First-principles data

* Al2SeTe2 (R-3m): PBE+D3(BJ) atomic volume 24.6 Å3/atom